[PBE+D4] tolbachite (CuCl2), sheet, 2 monolayers: calculated band gap Eg = 1.0 eV
[r2SCAN] B1 MgO, (001) face, 4.2 Å thick (remark: doubtful: it includes the strain energy of another functional's geometry): γ_surf = 1.2 J m-2 [experiment: surface energy = 1.15 J/m² (single crystal, (001) face, 298 K, in air, cleavage)]